Computed values

Y2Ni5Zn5 (space group Pmmm)
functional: r²SCAN
unscreened plasma energy of free electrons: 4.73 eV
least unscreened plasma energy over polarisations: 3.27 eV
lowest plasmon: 13.06 eV
plasmonic quality −ε1/ε2 at 633 nm: 0.56
sunlight absorbed by an opaque piece: 35 %
daylight through a 10 nm film: 36 %

Ti3Nb2Rh (space group Cmmm)
functional: r²SCAN
remark: metallic, and in good metals electrons carry most of the heat
bulk over shear modulus: 3.46
longitudinal sound speed: 5.47 km/s
transverse sound speed: 2.50 km/s
mean sound speed: 2.81 km/s
Debye temperature: 330 K
minimum lattice thermal conductivity: 0.90 W/(m K)

Ba2AgAu6Ga (space group R-3m)
functional: r²SCAN
interband ε2 (0.5 eV): 23
interband ε2 (0.75 eV): 31
interband ε2 (1 eV): 35
interband ε2 (1.25 eV): 23
interband ε2 (1.5 eV): 17
interband ε2 (2 eV): 17

MnN (space group P-1)
functional: HSE06
computed band gap: 1.6 eV

AcFeN2 (space group P3121)
functional: r²SCAN
Neel temperature: 1530 K
mean field temperature: 2270 K
Curie Weiss temperature: -2000 K
magnon bandwidth: 316 meV
fastest magnon speed: 110 km/s

hexagonal GaTe
functional: r2SCAN+rVV10
electron mass (in the ab plane): 0.26 m_e
electron mass (along c): 0.30 m_e

LaCoNi (space group Imma)
functional: r²SCAN
volume: 20 Å³ per atom

CaFeSi (space group P4/nmm)
functional: HSE06
computed band gap: 0.0 eV

InGe2NbO8 (space group I-4m2)
functional: r2SCAN shifted to the HSE06 gap
onset of direct absorption at 1 per μm: 4.72 eV
computed onset above band gap: 0.03 eV
onset of direct absorption at 10 per μm: 5.08 eV
direct absorption at 589 nm: 0.00 per μm
efficiency of an ideal solar cell 0.5 μm thick by direct absorption: 0.0 %

La4AsTe2S (space group P2/m)
functional: r2SCAN+rVV10
wavelength (dip in reflectance): 650 nm
reflectance (dip in reflectance): 11 %

Zr2PtGe2 (space group P4/mbm)
functional: r²SCAN
resistivity times mean free path along worst axis: 27.5 ×10⁻¹⁶ Ω m²

Sc6Zn5Ge (space group Cmmm)
functional: r²SCAN
volume: 18 Å³ per atom

Pd3Pt3Sn2 (space group Pmmm)
functional: r²SCAN
electrons per atom (filled shells, Pd 4d): 9.3
band centre from the Fermi level (filled shells, Pd 4d): -2.95 eV
electrons per atom (filled shells, Pt 5d): 9.1
band centre from the Fermi level (filled shells, Pt 5d): -3.18 eV
electrons per atom (filled shells, Sn 5s): 1.4
band centre from the Fermi level (filled shells, Sn 5s): -7.82 eV

TlBe2VF8 (space group R-3)
functional: r2SCAN+U
effective density of valence states at 300 K: 2.2e+21 per cm³
distance to the next valence band of its spin: 0.00 eV
distance to the valence top of the other spin: 0.91 eV

Ca2LaSbO6 (space group Pc)
functional: HSE06
computed least direct gap: 6.01 eV
computed band gap with spin-orbit coupling: 5.73 eV
computed least direct gap with spin-orbit coupling: 6.01 eV

Cd2B2O5 (space group P-1)
functional: r²SCAN
distance to the next valence band: 0.02 eV

Ni5Ir4Si4 (space group I4/m)
functional: r²SCAN
absorption of a small sphere in water (400 to 700 nm): 16 μm²/μm³
absorption of a small sphere in water (700 to 1350 nm): 4.5 μm²/μm³

Hf4Rh5In (space group P4/mmm)
functional: r²SCAN
interband ε2 (3 eV): 11
interband ε2 (5 eV): 13

GdNi (space group Cmcm)
functional: r²SCAN
log moment slope with log volume: 0.14
hydrostatic bulk modulus: 74.0 GPa

Ba2Zn2O2TeSe (space group P3m1)
functional: r²SCAN
bulk modulus: 51 GPa

Ba3Hf2MoO9 (space group C2/m)
functional: r2SCAN+U
distance to the next valence band of its spin: 0.01 eV

Ba2ThTcO6 (space group Fm-3m)
functional: r²SCAN
largest spin moment within a sphere: 1.69 μB

Y2GeSb (space group Cmcm)
functional: r2SCAN+rVV10
wavelength (dip in reflectance): 740 nm
reflectance (dip in reflectance): 38 %

Sc6SiP2Se3 (space group C2/m)
functional: r²SCAN
states at the Fermi level: 0.33 per eV per atom